First-principles data

Compound & System & Theory & Remark & Dipolar hyperfine coupling constant of ¹⁸¹Ta (T in A∥ = a$_{iso}$ + 2T) [MHz] \\
\hline
beta-silicon nitride & point defect Ta$_{\mathrm{Si}}$, charge 0, spin 1/2, about Cs symmetry, nucleus: Ta with 5 N at 1.94 to 2.73 Å, part of the defect and with the most spin & PBEsol on HSE06 geometries & transition-metal guests' couplings missed their lab check; the orbital term is left out, and may be large; the isotropic part lacks core polarization & 63.6 \\
silicon-I & point defect Ta$_{\mathrm{i}}$, charge +1, spin 1, about C3v symmetry, nucleus: Ta with 10 Si at 2.44 to 2.81 Å, part of the defect and with the most spin & HSE06 & transition-metal guests' couplings missed their lab check; the ground state is unsure; sensitive to the k-mesh; the orbital term is left out, and may be large; the isotropic part lacks core polarization; in a test radical the isotropic part was over 25% off the all-electron value & -12.1 \\